## Si(100)-2×1 fully covered by Cl-Si-Si-Cl dimers, one impact of a neutral 35 eV Ar atom, incident along the normal, aimed at a point 0.1 Å from the highest Si atom, on a line that passes 0.75 Å from Cl 1.9 Å above the top and 0.10 Å from Si at the top, slab at 0 K, depths below the host's highest atom, negative above it
r²SCAN molecular dynamics results
remark: one trajectory, not a mean
instantaneous projectile kinetic energy (t = 1 fs): 35.01 eV
instantaneous projectile kinetic energy (t = 6 fs): 34.94 eV
instantaneous projectile kinetic energy (t = 11 fs): 33.91 eV
instantaneous projectile kinetic energy (t = 16.2 fs): 27.85 eV
instantaneous projectile kinetic energy (t = 21.1 fs): 16.19 eV
instantaneous projectile kinetic energy (t = 22.6 fs): 13.40 eV

## pristine tungsten (100) surface, one impact of a neutral 15 eV He atom, θ = 0° from the surface normal, impact parameters b1 = 1.86 Å and b2 = 1.99 Å (both top-layer W), T_slab = 0 K, depth = 0 at the topmost host atom, negative above
r²SCAN molecular dynamics results
remark: one trajectory, not a mean
instantaneous projectile kinetic energy (t = 58.9 fs): 11.30 eV